Simulation summary

formula, symmetry, system, method, remark, result, measured
9R lithium, R-3m, "+2% uniaxial strain along [0001], other dimensions held", GGA-PBEsol, without LO-TO splitting, maximum zone-center phonon frequency (no LO-TO splitting) 264 1/cm, -
monoclinic BiO₁₀TaV₂, Pm, at 2 GPa, GGA-PBE, -, atomic volume 13.8 Å³ per atom, -
6H-zinc sulfide, -, -, PW91, -, calculated direct band gap 2.005 eV, band gap 3.84 eV (6H)
orthorhombic Eu₂MgO₃, Immm, -, MACE-MPA-0 (machine-learned potential), -, atomic volume 14.3 Å³ per atom, -